Computed values

* CaCuSn intermetallic (space group P31m), neutral Sn monovacancy, 27-site supercell, all Δμ = 0 relative to the elemental phases: r2SCAN meta-GGA energy of formation 1.79 eV
* yttrium manganese nickel phosphide (Y₂MnNi₄P₃) (space group P4̄m2), neutral P monovacancy (4-fold site), 40-site supercell, all Δμ = 0 relative to the elemental phases: r²SCAN+rVV10 (remark: doubtful: it includes the strain energy of another functional's geometry) energy of formation 4.20 eV
* YScFe₂CGe₂ (space group Cm), neutral native Y interstitial, 28-site supercell, all Δμ = 0 relative to the elemental phases: DFT-LDA (remark: doubtful: it includes the strain energy of another functional's geometry) energy of formation 2.83 eV
* strontium aluminum sulfide (SrAl₂S₄) (space group Cccm), neutral Sr-on-Al antisite defect, 28-site supercell, all Δμ = 0 relative to the elemental phases: r²SCAN+rVV10 energy of formation 1.29 eV
* CdZn3Te4 (space group P-4m2), neutral H interstitial, 32-atom cell, from the pure elements: SOGGA (remark: doubtful: it includes the strain energy of another functional's geometry) energy of formation 1.61 eV
* Au₂Cu₂Sn intermetallic (space group I4mm), neutral Sn-on-Au antisite defect (10-fold site), 25-site supercell, all Δμ = 0 relative to the elemental phases: PET-MAD-S 1.6 (machine-learned potential) energy of formation 0.54 eV
* W₃MoS₅Te₃ (space group Pm), neutral S monovacancy (site 5 of 5), 24-site supercell, all Δμ = 0 relative to the elemental phases: PET-OMat-S (machine-learned potential) (remark: doubtful: it includes the strain energy of another functional's geometry) energy of formation 3.19 eV
* Ge4SeTe3 (space group Cm), neutral Te vacancy (site 1 of 3), 32-atom cell, from the pure elements: DFT-LDA (remark: doubtful: it includes the strain energy of another functional's geometry) energy of formation 2.33 eV
* hafnium cobalt boride (Hf₂Co₆B) (space group P4/mmm), neutral B monovacancy, 36-site supercell, all Δμ = 0 relative to the elemental phases: MACE-MPA-0 (machine-learned potential) energy of formation 1.10 eV
* cesium rubidium gold arsenide (CsRb₂Au₃As₂) (space group R3̄m), neutral Cs monovacancy, 32-site supercell, all Δμ = 0 relative to the elemental phases: LAK (remark: doubtful: it includes the strain energy of another functional's geometry) energy of formation 2.01 eV
* ordered Sn₀.₅Ge₀.₅Se₂ (space group P4̄2c), neutral Ge monovacancy, 24-site supercell, all Δμ = 0 relative to the elemental phases: DFT-LDA (remark: doubtful: it includes the strain energy of another functional's geometry) energy of formation 1.31 eV
* V₁₅Co intermetallic (space group Cmmm), neutral vanadium monovacancy (site 3 of 7), 32-site supercell, μ_Co at the Co-rich limit: r2SCAN meta-GGA energy of formation 2.17 eV